DFT results

HSE06-D3(BJ)//r2SCAN+rVV10 with a ωB97M-V cluster correction run on α-quartz SiO2(0001) with 9.7 F per nm², etch step (*O)2SiF2 + HF(g) + H2O(g) → (*O)SiF3 + *OH + H2O(g) (HF breaking the Si-O back bond, with H2O as the proton's relay), 1.44 nm² cell (remark: not checked against measurements) finished: co-adsorption energy of both molecules before reaction (negative if bound) = -0.73 eV, reaction energy (from the separated reactants to the adsorbed products, before desorption) = -0.51 eV